First-principles data

## monoclinic hafnium oxide (P2_1/c, #14), defect pair of a substitutional Lu impurity at the Hf site and a substitutional Ti impurity at the Hf site
HSE06 hybrid DFT results
μ_spin(q = +2): 3 μB
μ_spin(q = +1): 2 μB
μ_spin(q = 0): 1 μB
μ_spin(q = -1): 0 μB
μ_spin(q = -2): 1 μB
μ_spin(q = -3): 2 μB

## 4H-silicon carbide (P6_3mc, #186), C vacancy
HSE06 hybrid DFT results
μ_spin(q = +2): 0 μB
μ_spin(q = +1): 1 μB
μ_spin(q = 0): 0 μB
μ_spin(q = -1): 1 μB
μ_spin(q = -2): 0 μB

## monoclinic zirconia (P2_1/c, #14), defect pair of a substitutional La impurity at the Zr site and a H interstitial
HSE06 hybrid DFT results
μ_spin(q = +1): 1 μB
μ_spin(q = 0): 0 μB
μ_spin(q = -2): 0 μB